Calculated properties

crystal; system; functional; remark; result
non-crystalline HfO2 with 6.7 surface OH groups per square nanometer; "reaction C6H6O3P* + H* → PhPO3H2 at a full inhibitor layer of phenylphosphonic acid (bound by PhPO3H2 + OH* → PC6H5O3* + H* + H2O; 3.3 per nm²), A = 1.19 nm² per cell"; transition-state theory on r2SCAN+rVV10; "this method missed its lab check on layers' densities and losses; no saddle was found; one patch of a glass that a learned potential made; the loss may only thin the layer; with estimated vibrations"; "log10 of the net rate per site in s⁻¹ at 150 °C, ignoring competing reactions -32.2; log10 of the net rate per site in s⁻¹ at 250 °C, ignoring competing reactions -22.6; log10 of the net rate per site in s⁻¹ at 350 °C, ignoring competing reactions -16.1; log10 of the net rate per site in s⁻¹ at 450 °C, ignoring competing reactions -11.4"
non-crystalline Al2O3 with 7.2 surface OH groups per square nanometer; "reaction [C8H11O2Si]* + Mo(CO)6 → [C8H11O2Si]Mo(CO)5* + CO at a full inhibitor layer of trimethoxy(phenyl)silane (bound by SiPh(OMe)3 + H* → SiC8H11O2* + CH4O; 1.8 per nm²), less one molecule per cell,, A = 1.11 nm² per cell"; HSE06-D3(BJ)//r2SCAN+rVV10; "not checked against measurements; one patch of a glass that a learned potential made; the slab has a lower form"; "TS energy relative to separated reactants 0.71 eV; activation barrier relative to the adsorbed state 1.57 eV; reaction energy to the adsorbed products, relative to the separated reactants 0.12 eV; overall reaction energy, separated reactants to separated products 0.34 eV"
clean Cu(111); "reaction CoCp(CO)2 → Co(CO)2* + C5H5* (CoCp(CO)2 = dicarbonyl(cyclopentadienyl)cobalt) at a full inhibitor layer of butanethiol (bound by BuSH → C4H9S* + ½ H2; 6.1 per nm²), surface cell area 1.48 nm², p = 10 Pa"; transition-state theory on r2SCAN+rVV10; "not checked against measurements; a structure isn't fully relaxed; from a constrained structure, not a true saddle; the final products' energy is unknown; the inhibitors move aside, over an unknown barrier; with estimated vibrations"; "log10 of the net rate per site in s⁻¹ at 150 °C, ignoring competing reactions -70.7; log10 of the net rate per site in s⁻¹ at 250 °C, ignoring competing reactions -57.4; log10 of the net rate per site in s⁻¹ at 350 °C, ignoring competing reactions -48.2"
amorphous Si3N4 with 4.3 NH2 and 4.3 NH per nm²; "reaction N-H* + Ru(EtCp)2 → N-Ru(EtCp)* + EtCpH (Ru(EtCp)2 = bis(ethylcyclopentadienyl)ruthenium) at a full inhibitor layer of (3-aminopropyl)triethoxysilane (bound by APTES → SiC9H22NO3* + H*; 1.7 per nm²), 1.16 nm² cell"; r2SCAN+rVV10; "an unconfirmed saddle; one patch of a glass that a learned potential made; the reference layer relaxed to a lower form; the slab has a lower form"; "reacting H–C bond distance at the saddle point 1.31 Å; reacting Ru–N bond distance at the saddle point 2.15 Å; reacting N–H bond distance at the saddle point 1.39 Å; TS Ru–C distance (reacting, shortest of 5) 2.22 Å; longest of 5 reacting Ru–C distances in the TS geometry 3.30 Å"
clean W(110); "WF6 adsorbed on a full inhibitor layer of acetic acid (bound by AcOH → C2H3O2* + ½ H2; 7.4 per nm²), surface cell area 1.48 nm², p = 10 Pa"; transition-state theory on rev-vdW-DF2//r2SCAN+rVV10; "not checked against measurements; the adsorbed precursor is ionized, so this holds only at about one per cell; with estimated vibrations"; log10(θ) at adsorption-desorption equilibrium for the intact molecule, 400 °C, reactions ignored -5.9
methylated amorphous SiO2 (a model of SiOCH), with 2.8 Si-CH3 and 1.4 OH per nm², carrying the product of O-H* + Ru(EtCp)(NC4H4) → O-Ru(EtCp)* + pyrrole; reaction Ru(EtCp)* + H2 → RuH* + EtCpH, A = 1.45 nm² per cell; optB88-vdW//r2SCAN+rVV10; "not checked against measurements; one patch of a glass that a learned potential made; the reference surface relaxed to a lower form; the slab may have a lower form"; "overall reaction energy, separated reactants to separated products 3.45 eV; reaction energy from the separated reactants to the separated products, with the surface annealed 3.33 eV"
Si(100)-(2×1), with one Cl on each dimer atom; MoOCl4 adsorbed, 1.18 nm² cell; transition-state theory on HSE06-D3(BJ)//r2SCAN+rVV10; not checked against measurements; "log10(k_des/s⁻¹) for molecular desorption at 150 °C 11.2; log10(k_des/s⁻¹) for molecular desorption at 250 °C 12.3; log10(k_des/s⁻¹) for molecular desorption at 350 °C 12.9"
4H-SiC(0001), with one H on each top Si atom; reaction Si-H* + HfCp(NMe2)3 → Si-NMe2* + HfH(C5H5)(NMe2)2 (HfCp(NMe2)3 = (cyclopentadienyl)tris(dimethylamido)hafnium), 0.98 nm² cell; HSE06-D3(BJ)//r2SCAN+rVV10; "not checked against measurements; on the hexagonally stacked one of this polytype's two terraces"; "reaction energy to the adsorbed products, relative to the separated reactants -0.24 eV; overall reaction energy, separated reactants to separated products 0.60 eV; by-product desorption energy 0.84 eV"
TiN(111), with a full layer of O in the places of the next N, and H on one O in three, carrying the product of O-H* + MoCp2H2 → O-MoH(C5H5)2* + H2; reaction MoH(C5H5)2* + H2 → MoH2(C5H5)* + CpH, A = 0.93 nm² per cell; rev-vdW-DF2//r2SCAN+rVV10; "not checked against measurements; the precursor's own reaction is doubtful; the reference surface relaxed to a lower form"; overall reaction energy, separated reactants to separated products -0.07 eV
W-terminated WC(0001), bare; "MoCl5 adsorbed on a full inhibitor layer of (dimethylamino)trimethylsilane (bound by SiMe3(NMe2) → SiC4H12N* + CH3*; 1.1 per nm²), A = 0.88 nm² per cell"; rev-vdW-DF2//r2SCAN+rVV10; not checked against measurements; E_ads of the molecule (negative = bound) -3.60 eV
bare C54-TiSi2(001); "reaction C4H12NSi* → CH3* + C3H9NSi* at a full inhibitor layer of bis(dimethylamino)dimethylsilane (bound by SiMe2(NMe2)2 → SiC4H12N* + C2H6N*; 1.3 per nm²), 1.57 nm² cell"; transition-state theory on r2SCAN+rVV10; "this method missed its lab check on layers' densities and losses; the products may lie far above their lowest places; the slab has a lower form; with estimated vibrations"; log10 of the backward rate constant (s⁻¹) at 250 °C 7.5
bare Mo(110); "tricarbonyl(cycloheptatriene)molybdenum adsorbed on a full inhibitor layer of acetic acid (bound by AcOH → C2H3O* + O* + ½ H2; 3.9 per nm²), 1.54 nm² cell"; transition-state theory on rev-vdW-DF2//r2SCAN+rVV10; "not checked against measurements; with estimated vibrations"; "Arrhenius activation energy of molecular desorption at 250 °C 0.55 eV; log10(k_des/s⁻¹) for molecular desorption at 150 °C 11.3; log10(k_des/s⁻¹) for molecular desorption at 250 °C 12.6"